DFT results

crystal	symmetry	case	method	remark	result
slab model of the monoclinic Hf₀.₅Zr₀.₅O₂ (100) surface (P21/c, free-standing, 6 cation layers)	-	Hf and Zr in alternate planes, with 1 HF taken up on each face per 27 Å² cell	HSE06 on r2SCAN+rVV10 geometries	this method missed its lab check; sensitive to the arrangement of H; the k-mesh can miss a band edge	depth of the bulk valence band maximum below the average of the two surface vacuum levels 9.08 eV
intermetallic YNb₆Sn₆	P6/mmm	r2SCAN structure	LAK + Boltzmann transport with a constant mean free path	the same calculation in r2SCAN missed its lab check	apparent carrier concentration from the magnitude of the mean Hall coefficient at 295 K 0.513 ×10²² cm⁻³; ratio of Hall mobility to mean free path (in nm) at 295 K 2.46 cm2/V·s
gas-phase reaction InMe3(NH2Me) → InMe3 + MeNH2	-	-	a collision-limit estimate on CCSD(T)//PBE0-D3(BJ)	not checked against measurements	log10 of the upper limit to the high-pressure-limit rate constant (s⁻¹) at 200 °C 9.8; log10 of the upper limit to the high-pressure-limit rate constant (s⁻¹) at 300 °C 11.2; log10 of the upper limit to the high-pressure-limit rate constant (s⁻¹) at 400 °C 12.1
a-In-Zn-O (cation ratio In:Zn = 1:3)	-	Zn atom (bonded to 4 O and 1 H; to 5 O without the defect; 1.73 Å from the defect) at an O vacancy holding two H (charge +2; as one H on metal and a hydroxyl; the missing O was bonded to 2 In and 2 Zn; nearest metals Zn at 1.8 Å, Zn at 2.3 Å, In at 2.5 Å, In at 2.6 Å and Zn at 2.8 Å)	r²SCAN	not checked against measurements; a learned potential made the glass; without the cell's charged background, about 0.2 eV higher per unit of positive charge; with the core hole its sign may differ	initial-state Zn 1s core-level binding energy shift relative to the Zn average in the defect-free film 0.75 eV; initial-state contribution to the Zn 1s binding energy shift, referenced to the same atom with no defect present 0.55 eV